Compound  Case  Functional  Remark  Result
unfunctionalized (101̄0) face of ZnO in the wurtzite structure  surface Zn atom (bonded to 3 O, and to O of the adsorbate; level with the adsorbate-free surface's top heavy atom) beside intact adsorbed MoO2Cl2, 0.75 nm⁻² coverage  PBEsol ΔSCF on r2SCAN+rVV10 geometries  its lab check passed, but had no case like this; partly dissociated, with a bond stretched by over 18%; at best metastable, as a reacted form is lower  Zn 2p3/2 BE shift from the substrate signal 0.22 eV
β-Si₃N₄(0001) surface with 6.0 OH and 6.0 NH groups per nm²  Zn atom (in C2H5Zn; bonded to C, and to O of the surface) of the adsorbed product of the step O-H* + ZnEt2 → O-ZnEt* + C2H6, 0.67 nm⁻² coverage  PBEsol ΔSCF on r2SCAN+rVV10 geometries  not checked against measurements; the surface is metastable, as it has a lower form; the product may have lower forms  Zn 2p3/2 binding energy shift with respect to the Zn atom bonded to 2 C in ZnEt2 vapour 0.07 eV
zinc-blende ZnS(110), with one H2S for each top Zn, a third of them split into SH and H  surface Zn atom (bonded to 3 S, and to Br of the adsorbate; 2.0 Å below the adsorbate-free surface's top heavy atom) beside reacted HBr (split into Br (on Zn) and H (on S)), coverage 0.82 per nm²  r2SCAN ΔSCF on r2SCAN+rVV10 geometries  its lab check passed, but had no case like this; the surface is metastable, as it has a lower form; other products may be lower  Zn 2p3/2 BE shift from the substrate signal -0.14 eV; Zn 2p3/2 core-level shift excluding final-state screening, relative to the same line of the substrate -0.36 eV; core-hole screening contribution to the Zn 2p3/2 BE shift relative to the substrate signal 0.22 eV